According to LDA, Ta3Mo3C4 in P3m1 has an average DOS within approximately ±0.4 eV of the Fermi level of 0.478 states/eV per atom. At the PBE level, Mn5V5Si6 in P31m, no. 157 (remark: not the ground state) shows an average DOS within approximately ±0.4 eV of the Fermi level of 0.973 states/eV per atom, an electron spin polarization in an energy window around EF of -0.86 % and a largest single-site spin moment (m_max) of 2.133 Bohr magnetons. At the vdW-DF-cx level, Sn2NbHfS8 in Cm, no. 8 (under biaxial strain of +1% in the (100) plane) shows an average DOS within approximately ±0.4 eV of the Fermi level of 0.232 states/eV per atom. At the PBE level, V2S2SeTe in P3m1 (on the lattice of Mo2S2SeTe) shows an average DOS within approximately ±0.4 eV of the Fermi level of 0.515 states/eV per atom, an electron spin polarization in an energy window around EF of -28.75 % and a largest single-site spin moment (m_max) of 1.159 Bohr magnetons. At the SCAN level, W5Ge3Si7 in Fmm2 (+1.5% biaxial strain in the (001) plane) shows an average DOS within approximately ±0.4 eV of the Fermi level of 0.135 states/eV per atom. According to PBE, TaSbS5 in P2/m has an average DOS within approximately ±0.4 eV of the Fermi level of 0.299 states/eV per atom. According to revPBE, ordered Hf0.5Ti0.5CuGe in Cmcm, no. 63 has an average DOS within approximately ±0.4 eV of the Fermi level of 0.369 states/eV per atom. At the SCAN level, ordered V5Sn1.5Si1.5 in P-62m, no. 189 (under biaxial strain of -1.2% in the (10-10) plane) shows an average DOS within approximately ±0.4 eV of the Fermi level of 0.726 states/eV per atom. At the PBE+D3(BJ) level, Mo3ReS8 in P-6m2 (at 1.5 GPa) shows an average DOS within approximately ±0.4 eV of the Fermi level of 0.247 states/eV per atom. According to PBEsol, Ni2CoRu2Si10 in R3m, no. 160 (external pressure of 4 GPa) has an average DOS within approximately ±0.4 eV of the Fermi level of 0.329 states/eV per atom. According to revPBE, Ni2FeMn in Pmmm, no. 47 (with the lattice vectors of MnFePt2) has an average DOS within approximately ±0.4 eV of the Fermi level of 0.918 states/eV per atom and a largest single-site spin moment (m_max) of 3.571 Bohr magnetons. At the PBE level, ordered ZrSe1.5Te0.5 in P-3m1, no. 164 shows an average DOS within approximately ±0.4 eV of the Fermi level of 0.229 states/eV per atom. According to PBEsol, InKP2Te7 in C2, no. 5 has an average DOS within approximately ±0.4 eV of the Fermi level of 0.358 states/eV per atom. At the PBEsol level, NaFeO2 in R-3m (spins ferromagnetic) (remark: doubtful: the run may have ended in a false, metastable or unconverged electronic or spin state) shows an average DOS within approximately ±0.4 eV of the Fermi level of 0.993 states/eV per atom and a largest single-site spin moment (m_max) of 0.000 Bohr magnetons. In the lab, NaFeO2 (β, Pna21) shows an ordered moment of 4.2 μB (for Fe, 290 K). According to PBE, Mo5Ti3CN7 in Cm, no. 8 (under biaxial strain of +1.2% in the (010) plane) has an average DOS within approximately ±0.4 eV of the Fermi level of 0.400 states/eV per atom, an E_strain of 5.665 meV per atom and an average in-plane normal stress (+ tensile, − compressive) of 7.778 GPa. According to PBE, ordered AuAl1.25Ga0.75 in P-42m, no. 111 has an average DOS within approximately ±0.4 eV of the Fermi level of 0.335 states/eV per atom.